Computed values

| Crystal | Symmetry | Case | Theory | Remark | Result |
|---|---|---|---|---|---|
| α-cristobalite SiO2(101) surface with 4.9 single silanols/nm² | - | etch step (*O)3Zr(OH) + HF(g) → (*O)3ZrF + H2O(g) (HF replacing OH; Zr in place of the reacting Si atom), 1.63 nm² cell | HSE06-D3(BJ)//r2SCAN+rVV10 with a CCSD(T) cluster correction | r2SCAN+rVV10 missed its lab check on barriers; a barrierless path may exist; a higher saddle may lie on the way; the saddle covers only a later part of the step; the saddle covers only part of the step | backward activation energy Ea,b (adsorbed products as reference) 0.04 eV |
| NiAl | Pm-3m | in tension along [211], other stresses relaxed | r2SCAN | - | volumetric strain at a tensile strain of 15% 4.8 %; volumetric strain at a tensile strain of 17.5% 5.5 %; volumetric strain at a tensile strain of 18.1% 5.5 %; volumetric strain at a tensile strain of 18.8% 5.7 %; volumetric strain at a tensile strain of 20% 5.9 %; volumetric strain at a tensile strain of 21.3% 6.1 % |
| HfOCl⁻(g) → HfCl⁻(g) + O(g) | - | - | ωB97M-V//ωB97X-D3(BJ) | not checked against measurements | D(0 K) 8.97 eV |
| wurtzite AlN | P63mc | O on N's site next to a vacancy of N, in its lowest form at each charge | DD-r2SCAN | not checked against measurements | V_rel (q = -1, EF = VBM) 1.9 Å3; relaxation volume for q = -1, EF at the CBM -5.1 Å3; rate of change of the formation energy with equibiaxial tensile strain in (001), charge -1, Fermi level at the top of the valence band 2 meV/%; dE_f/dε for uniaxial stress ∥ [100] (ε > 0 in tension, q = -1, EF = E_VBM, min. over orientations) -40 meV/%; upper limit over orientations of the formation energy vs. tensile strain slope, uniaxial stress along [100], charge -1, Fermi energy at the valence band edge 21 meV/% |